crystal; space group; case; theory; energy of substitution [eV]
B5N2P2As; I-4m2; Al substituting for B (next to 2 N), 1 in 25; PET-OMat-S (machine-learned potential); -0.51